[r²SCAN+U] F₆MnNi (#148): frequency of the highest optical mode at q = 0 neglecting LO–TO splitting = 616 cm⁻¹
[DFT (r2SCAN)] B₂BeMn₂ (#127): frequency of the highest optical mode at q = 0 neglecting LO–TO splitting = 929 cm⁻¹
[DFT (r2SCAN)] HNaO₄Rh₂ (#11): frequency of the highest optical mode at q = 0 neglecting LO–TO splitting = 2019 cm⁻¹
[r²SCAN+U] O₆PaTl₂U (#225): frequency of the highest optical mode at q = 0 neglecting LO–TO splitting = 791 cm⁻¹